| Formula | Symmetry | System | Method | Result |
|---|---|---|---|---|
| La4RuSn3 | Pmm2, orthorhombic | recoil-free γ-ray resonance absorption by ruthenium-99 | DFT (r2SCAN) | δIS (Ru, rel. to Ru metal) -0.59 mm/s; Ru quadrupole interaction eQV_zz -1.16 mm/s; Ru-site Vzz -15.0 ×10²¹ V/m²; EFG asymmetry parameter η at the Ru site 0.64 |
| Ba3CdRuO6 | R-3c, rhombohedral | recoil-free γ-ray resonance absorption by ruthenium-99 | DFT (r2SCAN) | δIS (Ru, rel. to Ru metal) -0.26 mm/s; Ru quadrupole interaction eQV_zz 1.15 mm/s; Ru-site Vzz 14.8 ×10²¹ V/m²; EFG asymmetry parameter η at the Ru site 0.27 |
| TaNiRuZn | F-43m, cubic | recoil-free γ-ray resonance absorption by ruthenium-99 | DFT (r2SCAN) | δIS (Ru, rel. to Ru metal) -0.06 mm/s; Ru quadrupole interaction eQV_zz 0.00 mm/s |
| MgCoRu2C | P4/mmm, tetragonal | recoil-free γ-ray resonance absorption by ruthenium-99 | DFT (r2SCAN) | δIS (Ru, rel. to Ru metal) -0.36 mm/s; Ru quadrupole interaction eQV_zz 0.76 mm/s; Ru-site Vzz 9.81 ×10²¹ V/m²; EFG asymmetry parameter η at the Ru site 0.74 |
| Sc8Ru2Sn | Imm2 | 99Ru Mössbauer spectrum | DFT (r2SCAN) | δIS (Ru, rel. to Ru metal) 0.13 mm/s; Ru quadrupole interaction eQV_zz 0.54 mm/s; Ru-site Vzz 6.97 ×10²¹ V/m²; EFG asymmetry parameter η at the Ru site 0.82 |
| Zr2Ru6B | Fm-3m | 99Ru Mössbauer spectrum | DFT (r2SCAN) | δIS (Ru, rel. to Ru metal) -0.04 mm/s; Ru quadrupole interaction eQV_zz -0.56 mm/s; Ru-site Vzz -7.24 ×10²¹ V/m²; EFG asymmetry parameter η at the Ru site 0.00 |
| LaRuRh2B | P4/mmm, tetragonal | recoil-free γ-ray resonance absorption by ruthenium-99 | DFT (r2SCAN) | δIS (Ru, rel. to Ru metal) -0.42 mm/s; Ru quadrupole interaction eQV_zz -0.74 mm/s; Ru-site Vzz -9.52 ×10²¹ V/m²; EFG asymmetry parameter η at the Ru site 0.00 |
| Ru2Zn6Ga | C2/m, monoclinic | recoil-free γ-ray resonance absorption by ruthenium-99 | DFT (r2SCAN) | δIS (Ru, rel. to Ru metal) -0.64 mm/s; Ru quadrupole interaction eQV_zz 0.50 mm/s; Ru-site Vzz 6.44 ×10²¹ V/m²; EFG asymmetry parameter η at the Ru site 0.99 |
| VWMoRu | F-43m | 99Ru Mössbauer spectrum | DFT (r2SCAN) | δIS (Ru, rel. to Ru metal) 0.08 mm/s; Ru quadrupole interaction eQV_zz 0.00 mm/s |
| Y2RuIn8 | P4/mmm, tetragonal | recoil-free γ-ray resonance absorption by ruthenium-99 | DFT (r2SCAN) | δIS (Ru, rel. to Ru metal) -0.61 mm/s |
| RuS3Cl8 | P-1 | 99Ru Mössbauer spectrum | r²SCAN+rVV10 | δIS (Ru, rel. to Ru metal) -0.41 mm/s; Ru quadrupole interaction eQV_zz -0.46 mm/s; Ru-site Vzz -5.97 ×10²¹ V/m²; EFG asymmetry parameter η at the Ru site 0.15 |
| La12Ru6Sn | Im-3, cubic | recoil-free γ-ray resonance absorption by ruthenium-99 | DFT (r2SCAN) | δIS (Ru, rel. to Ru metal) 0.04 mm/s; Ru quadrupole interaction eQV_zz 0.47 mm/s; Ru-site Vzz 6.06 ×10²¹ V/m²; EFG asymmetry parameter η at the Ru site 0.81 |